Computed values

With rSCAN, we obtain for Sc3Ta3AlGaN2 (Amm2) (remark: doubtful: it includes the strain energy of another functional's geometry) a ΔE_mix vs. Amm2 Sc3Ta3Al2N2 and Amm2 Sc3Ta3Ga2N2 of 17.77 meV per atom.